We ran SG4 on a neutral In vacancy (site 2 of 4) in In4N3P (P3m1) (32-atom cell) and found that its density of states within about 0.4 eV of the Fermi level is 0.248 states/eV per atom.

We ran SevenNet-0 (machine-learned potential) on a (100) slab of VMn2Al5 intermetallic (I4/mmm) (9.5 Å slab) and found that its surface energy is 1.39 J/m².

We ran TM on AgSrBaSbO6 (I-4) and found that its volume is 14.0 Å³ per atom.

When MgHgZn2Se4 (magnesium mercury zinc selenide) (Cm) is calculated with DFT-HSE06, the bulk modulus is 54 GPa.

When a (10-10) slab of Hf2Co3Ge (hafnium cobalt germanide) (P6_3/mmc) (8.6 Å slab) is calculated with DFT-PBEsol, the density of states within about 0.2 eV of the Fermi level is 1.020 states/eV per atom.

We ran DFT-PBEsol on a SnPbSSe(11-20) slab (R3m) (10.5 Å slab) (remark: doubtful: the cells may differ in a second way, such as a distortion that only some of them made, so their differences needn't come from the stated change) and found that its surface energy is 0.42 J/m².

When substitutional oxygen on the nitrogen site (site 3 of 3) in Sc3In2AlN6 (scandium indium aluminum nitride) (P-3m1) (1 in every 18 substituted) is calculated with DFT-HSE06 (remark: doubtful: it includes the strain energy of another functional's geometry), the substitution energy is -1.53 eV.

When a SiSn(110) slab (P4_322) (8.5 Å film with H-terminated surfaces) is calculated with WC, the ionization potential is 4.54 eV.

We ran rev-vdW-DF2 on CuAgBiF8 (copper silver bismuth fluoride) (Cm) and found that its mean distance from Ag to its 4 nearest neighbours is 2.010 Å and its mean distance from Cu to its 4 nearest neighbours is 1.893 Å.

When substitutional indium on the strontium site in Sr4GeS5 (I4) (1 in every 16 substituted) is calculated with DFT-PBEsol (remark: doubtful: the cells may differ in a second way, such as a distortion that only some of them made, so their differences needn't come from the stated change), the theoretical widest gap near the Fermi level is 0.887 eV and the theoretical gap between filled and empty levels is 0.110 eV.

When substitutional sodium on the cadmium site in Cd2GeAs4 (Pnma) (1 in every 8 substituted) is calculated with r²SCAN+SOC (remark: doubtful: it includes the strain energy of another functional's geometry), the substitution energy is -0.10 eV.

We ran DFT-PBEsol on a ZnCd2SSe2(110) slab (Cmc2_1) (18.6 Å slab) and found that its surface energy is 0.75 J/m².

We ran DFT (LDA) on a Cu2SiSeTe2(110) slab (Cmc2_1) (12.1 Å slab) and found that its ionization potential is 5.05 eV.

When Pd substituting for Ag (next to 8 Ca) in Ca6IrAg5 (C2/m) (1 in 15) is calculated with DFT-PBEsol, the substitution energy is -0.69 eV.

When a neutral ruthenium vacancy defect in Sr2RuFeO6 (strontium ruthenium iron oxide) (C2/m) (40 atoms/cell) is calculated with DFT-r2SCAN, the mean outward shift of the defect site's first shell of neighbours is 0.273 Å and the largest shift of a host atom is 0.368 Å.

When a neutral molybdenum vacancy defect (site 1 of 6) in TiNbMo14 intermetallic (Cmmm) (pure-element reservoirs, 32-atom supercell) is calculated with DFT-r2SCAN, the defect formation energy is 3.89 eV.

We ran HISS on the (110) surface of Heusler ScPd2In (Fm-3m) (6.9 Å film) and found that its theoretical band gap is 0.00 eV.

We ran DFT-PBEsol on substitutional platinum on the nickel site in ScTiNi2 intermetallic (P4/mmm) (Pt doping level: 6.25%) and found that its density of states within about 0.4 eV of the Fermi level is 0.965 states/eV per atom.

When Ti3Nb2C4 (titanium niobium carbide) (C2/m) is calculated with WC, the density of states within about 0.4 eV of the Fermi level is 0.357 states/eV per atom.

We ran r²SCAN+SOC on substitutional zirconium on the titanium site (next to 12 Co and 4 Ti) in Ti3NbCo8 intermetallic (Cm) (1 in every 9 substituted) and found that its density of states within about 0.4 eV of the Fermi level is 1.327 states/eV per atom.

When a sheet of Ge2PtS2Te2 (C2/m) (1 layer) is calculated with PET-OMAD-S+D3(BJ) (machine-learned potential), the energy of formation is -0.20 eV per atom.

We ran optB86b-vdW on substitutional nickel on the palladium site in Hf2PdCu2 intermetallic (P4/mbm) (1 in every 6 substituted) (remark: doubtful: it includes the strain energy of another functional's geometry) and found that its substitution energy is 0.96 eV.

When a (010) slab of MnRh6Al5 intermetallic (Cmmm) (12.6 Å slab) is calculated with HSE12s, the theoretical band gap is 0.00 eV.

When substitutional arsenic on the germanium site (9-fold site) in Sr5Ge3 (strontium germanide) (I4/mcm) (1 in every 12 substituted) is calculated with HISS, the density of states within about 0.4 eV of the Fermi level is 0.182 states/eV per atom.

When a (10-11) slab of Ti2PdCu2Zn2 intermetallic (R-3m) (7.2 Å slab) is calculated with PET-OMat-S (machine-learned potential), the surface energy is 1.84 J/m².

We ran DFT-HSE06 on substitutional nitrogen on the oxygen site (site 4 of 4) in SrPbHf2O6 (strontium lead hafnium oxide) (Amm2) (1 in every 18 substituted) and found that its lattice constant a is 4.143 Å, its lattice constant b is 8.277 Å, its lattice constant c is 8.199 Å, its mean distance from the doped site to its 2 nearest neighbours is 2.133 Å and its change in volume per atom is 0.342 %.

We ran DFT-r2SCAN on Ir5Cu2 (Immm) and found that its energy of formation is 0.09 eV per atom.

When a (100) slab of Cu5GaAl2 intermetallic (I4/mmm) (8.4 Å slab) is calculated with DFT-r2SCAN, the surface energy is 1.20 J/m².

When MgRuO4 (magnesium ruthenium oxide) (P2_1/c) is calculated with WC, the density of states within about 0.4 eV of the Fermi level is 0.658 states/eV per atom.

When a sheet of MoReS3Te (Pm) (3 layers) is calculated with rVV10 (remark: doubtful: the cells may differ in a second way, such as a distortion that only some of them made, so their differences needn't come from the stated change), the density of states within about 0.2 eV of the Fermi level is 0.629 states/eV per atom.

We ran DFT (LDA) on a neutral hydrogen interstitial in YbCu4Cd intermetallic (F-43m) (pure-element reservoirs, 24-atom supercell) (remark: doubtful: it includes the strain energy of another functional's geometry) and found that its defect formation energy is -0.18 eV.

When Cd5S3SeTe (Imm2) is calculated with DFT-PBEsol, the elastic Debye temperature is 193.5 K.